{"formula": "monoclinic Ga2Cd3Pt3", "sg": "Pm", "xc": "GGA-PBEsol", "D(E) averaged from about 0.2 eV below to about 0.2 eV above EF [states/eV per atom]": 0.414}
{"formula": "SnZrS4", "case": "two-dimensional crystal, -1% biaxial strain in its plane", "xc": "LDA", "remark": "doubtful: the gap is so narrow that the bands may be crossed or inverted", "theoretical E_gap [eV]": 0.09}
{"formula": "Mg3Zn2O5", "sg": "C2/m", "case": "-0.8% biaxial strain in the (001) plane", "xc": "GGA-PBE", "atomic volume [Å³ per atom]": 9.7}
{"formula": "Sr3Ru2O5Br2", "sg": "I4/mmm", "case": "-3% biaxial strain in the (001) plane", "xc": "GGA-PBE", "D(E) averaged from about 0.4 eV below to about 0.4 eV above EF [states/eV per atom]": 0.568}